Relaxed structures from a DFT study of a free-standing (100) film of 6 cation layers cut from antipolar orthorhombic (Pbca) Hf0.5Zr0.5O2; indexed on a 10.0 × 5.2 × 5.1 Å cell, Hf and Zr in alternate planes, with 3 H2O taken up on each face per 27 Å² cell

They can include metastable forms, forms that only their symmetry keeps from distorting, and reference structures, such as a clean host or a free molecule. Many lattices were held, and may come from another functional. Learned potentials proposed many of the starting structures, and made any amorphous part.

A film (12 H, 6 Hf, 30 O and 6 Zr atoms), relaxed in r2SCAN+rVV10:
54
Lattice="5.0634 0 0 0 5.2385 0 0 0 34.1" pbc="T T F"
H 1.163 2.663 7.002
O 0.723 3.294 7.578
H 5.034 2.789 7.987
H 1.412 5.219 8.345
H 3.101 1.595 8.772
O 3.945 2.032 9.032
O 1.71 0.564 9.056
H 1.54 3.139 9.152
H 4.096 5.216 9.27
O 4.388 4.684 10.02
O 1.748 3.27 10.102
Zr 3.761 2.85 10.874
Hf 1.238 5.156 10.914
O 2.546 1.299 11.808
O 0.02 1.457 11.81
O 0.014 3.965 12.268
O 2.534 4.035 12.273
Zr 3.829 0.239 13.205
Hf 1.293 2.52 13.187
O 0.672 0.749 14.149
O 3.186 2.059 14.123
O 0.663 3.367 14.931
O 3.184 4.679 14.967
Zr 3.817 2.864 15.887
Hf 1.289 5.128 15.896
O 5.06 1.317 16.819
O 2.509 1.437 16.819
O 2.532 3.936 17.277
O 0.02 4.056 17.278
Zr 3.775 0.245 18.209
Hf 1.24 2.509 18.2
O 4.408 2.061 19.129
O 1.866 0.748 19.165
O 1.857 3.369 19.947
O 4.407 4.68 19.974
Zr 3.764 2.859 20.892
Hf 1.236 5.14 20.91
O 2.515 1.348 21.829
O 5.059 1.417 21.824
O 5.047 3.92 22.289
O 2.51 4.078 22.286
Zr 3.832 0.232 23.223
Hf 1.291 2.538 23.183
O 0.782 0.653 23.996
O 3.204 2.066 24.077
H 3.497 2.6 24.827
H 0.989 0.523 24.945
O 0.819 3.186 25.041
O 3.647 4.653 25.064
H 4.491 4.216 25.324
H 1.118 2.604 25.753
H 2.562 0.177 26.11
O 1.811 0.682 26.521
H 1.373 0.051 27.098

A film (12 H, 6 Hf, 30 O and 6 Zr atoms), relaxed in r2SCAN+rVV10:
54
Lattice="5.0634 0 0 0 5.2385 0 0 0 33.1" pbc="T T F"
O 3.655 4.29 6.986
H 2.724 4.547 6.985
H 3.668 3.346 7.24
H 4.806 1.484 8.262
H 2.421 1.008 8.367
O 4.01 1.989 8.506
H 4.189 4.651 8.539
O 1.527 0.663 8.565
H 1.525 2.789 8.711
O 1.818 3.227 9.517
O 4.378 4.591 9.514
Zr 3.784 2.748 10.384
Hf 1.232 5.059 10.361
O 2.537 1.204 11.299
O 0.025 1.355 11.287
O 2.522 3.944 11.739
O 0.004 3.861 11.763
Zr 3.819 0.142 12.683
Hf 1.295 2.423 12.675
O 0.664 0.657 13.635
O 3.187 1.969 13.606
O 0.664 3.273 14.421
O 3.178 4.586 14.445
Zr 3.818 2.774 15.372
Hf 1.287 5.037 15.38
O 5.059 1.227 16.306
O 2.509 1.347 16.302
O 2.533 3.847 16.761
O 0.019 3.967 16.763
Zr 3.775 0.157 17.695
Hf 1.24 2.42 17.686
O 1.869 0.659 18.65
O 4.407 1.972 18.616
O 1.859 3.276 19.433
O 4.409 4.587 19.459
Zr 3.769 2.773 20.382
Hf 1.236 5.052 20.392
O 2.522 1.249 21.326
O 0.01 1.337 21.3
O 5.05 3.843 21.785
O 2.506 3.991 21.766
Zr 3.819 0.143 22.725
Hf 1.287 2.448 22.664
O 3.217 1.996 23.549
O 0.692 0.644 23.565
H 3.533 2.542 24.281
H 0.884 0.594 24.54
O 1.053 3.237 24.523
O 3.52 4.519 24.522
H 2.61 4.208 24.718
H 0.262 3.736 24.786
H 1.396 1.909 25.801
H 2.34 0.723 26.115
O 1.408 0.973 26.085

A film (12 H, 6 Hf, 30 O and 6 Zr atoms), relaxed in r2SCAN+rVV10:
54
Lattice="5.0634 0 0 0 5.2385 0 0 0 33.6" pbc="T T F"
H 0.176 3.323 7.002
O 1.108 3.577 7.011
H 1.122 4.516 7.283
H 2.266 1.116 8.305
H 4.987 1.588 8.379
O 1.477 0.616 8.569
O 4.078 1.909 8.569
H 1.646 3.211 8.554
H 4.064 5.149 8.805
O 1.841 3.264 9.529
O 4.376 4.619 9.55
Zr 3.778 2.762 10.37
Hf 1.246 5.068 10.429
O 2.546 1.224 11.309
O 0.027 1.373 11.328
O 0.011 3.87 11.767
O 2.523 3.957 11.793
Zr 3.828 0.155 12.711
Hf 1.297 2.434 12.702
O 3.187 1.969 13.635
O 0.674 0.659 13.661
O 0.664 3.28 14.444
O 3.188 4.592 14.477
Zr 3.822 2.779 15.399
Hf 1.293 5.042 15.409
O 0.001 1.231 16.335
O 2.515 1.351 16.332
O 2.538 3.85 16.788
O 0.025 3.969 16.792
Zr 3.78 0.158 17.723
Hf 1.247 2.422 17.715
O 1.872 0.658 18.674
O 4.418 1.969 18.652
O 1.868 3.277 19.461
O 4.41 4.587 19.487
Zr 3.778 2.766 20.415
Hf 1.235 5.051 20.416
O 2.519 1.253 21.342
O 0.005 1.321 21.35
O 0 3.833 21.801
O 2.505 3.994 21.799
Zr 3.82 0.128 22.728
Hf 1.314 2.445 22.713
O 3.304 2.059 23.498
O 0.701 0.642 23.598
H 0.993 0.214 24.409
H 3.506 2.194 24.447
O 1.087 3.254 24.546
O 3.341 4.786 24.611
H 1.9 3.714 24.839
H 3.633 0.145 25.315
H 0.023 2.524 25.586
O 4.341 2.022 26.022
H 3.914 2.662 26.598

A film (12 H, 6 Hf, 30 O and 6 Zr atoms), relaxed in r2SCAN+rVV10:
54
Lattice="5.0634 0 0 0 5.2385 0 0 0 33.7" pbc="T T F"
O 3.628 4.31 7
H 2.698 4.571 7.037
H 3.646 3.362 7.238
H 4.8 1.485 8.262
H 2.419 1.014 8.377
O 4.005 1.99 8.509
H 4.183 4.654 8.546
O 1.529 0.654 8.565
H 1.524 2.8 8.707
O 1.813 3.223 9.524
O 4.376 4.591 9.521
Zr 3.784 2.747 10.388
Hf 1.231 5.058 10.365
O 2.537 1.202 11.302
O 0.025 1.354 11.29
O 2.521 3.942 11.742
O 0.004 3.86 11.767
Zr 3.82 0.14 12.687
Hf 1.295 2.421 12.678
O 0.664 0.655 13.638
O 3.186 1.967 13.609
O 0.664 3.271 14.424
O 3.178 4.584 14.448
Zr 3.818 2.772 15.375
Hf 1.287 5.035 15.383
O 5.059 1.225 16.308
O 2.509 1.344 16.306
O 2.533 3.846 16.764
O 0.019 3.965 16.766
Zr 3.775 0.154 17.698
Hf 1.241 2.418 17.688
O 4.408 1.971 18.615
O 1.868 0.658 18.655
O 1.858 3.277 19.436
O 4.41 4.59 19.463
Zr 3.769 2.77 20.379
Hf 1.239 5.05 20.399
O 2.531 1.248 21.319
O 0.008 1.338 21.307
O 5.044 3.835 21.784
O 2.511 3.983 21.772
Zr 3.826 0.143 22.715
Hf 1.293 2.449 22.675
O 0.778 0.559 23.476
O 3.21 1.983 23.577
H 3.453 2.592 24.292
H 0.951 0.439 24.431
O 0.923 3.087 24.548
O 3.629 4.534 24.542
H 0.152 3.64 24.77
H 2.974 4.852 25.18
H 1.339 1.851 25.668
O 1.576 0.966 26.058
H 0.887 0.772 26.7
